DFT results

1. a free-standing (100) film of 6 cation layers cut from polar orthorhombic (Pca21) HfO2, polar axis c, with 2 NH3 taken up on each face per 25 Å² cell: LDA on r2SCAN+rVV10 geometries (remark: not checked against measurements; it may have no barrier to the lower form; only metastable) E_surf (mean of both faces, relative to the crystal and free NH3 at 0 K) 0.27 J/m2, E_rel w.r.t. monoclinic P21/c bulk and NH3(g) at 0 K 119.2 meV per cation